Simulation summary

Compound; Space group; System; Theory; Remark; Result
tetragonal GeS₂; P4₂/nmc, no. 137; point defect In(Ge), 1/18 substitution; r²SCAN+D3(BJ); -; "lattice constant a 3.485 Å; lattice constant c 11.08 Å; mean distance from the doped site to its 4 nearest neighbours 2.446 Å; change in volume per atom 1.210 %"
tetragonal LaAgSb₂(100) surface; P4/nmm, no. 129; 4.4 Å thin film; r²SCAN; doubtful; density of states within about 0.2 eV of the Fermi level 0.319 states/eV per atom